First-principles data

With GGA-PBEsol, we obtain for ordered In₀.₅Ga₀.₅S (Pmn2₁) a hole eff. mass (directional harmonic avg.) of 0.491 m0, a Voigt–Reuss–Hill shear modulus of 25.31 GPa, an isotropic Young's modulus in the Voigt–Reuss–Hill (VRH) scheme of 61.57 GPa, a polycrystalline Poisson's ratio ν (Hill average) of 0.216 and an isotropic aggregate V_P of 3.786 km/s.
Calculations on BeZnCdTe₃ (Cc) with HISS yield a hole eff. mass (directional harmonic avg.) of 0.333 m0, a Voigt–Reuss–Hill shear modulus of 26.61 GPa, an isotropic Young's modulus in the Voigt–Reuss–Hill (VRH) scheme of 68.11 GPa, a highest Γ-point phonon frequency of the simulation cell of 452.0 cm⁻¹, a formation energy referenced to the Cc phases of BeCd₂Te₃ and BeZn₂Te₃ of 3.468 meV per atom and a polycrystalline Poisson's ratio ν (Hill average) of 0.280.
With r²SCAN, we obtain for Cd2HgSeTe2 (Cm) a hole eff. mass (directional harmonic avg.) of 0.126 m0.
Calculations on Zn₃Ga₂O₆ (R3m) with GGA-PBEsol yield a hole eff. mass (directional harmonic avg.) of 0.942 m0, a Voigt–Reuss–Hill shear modulus of 48.99 GPa, an isotropic Young's modulus in the Voigt–Reuss–Hill (VRH) scheme of 134.0 GPa, an elastic modulus C11 of 238.7 GPa and an elastic modulus C12 of 158.3 GPa.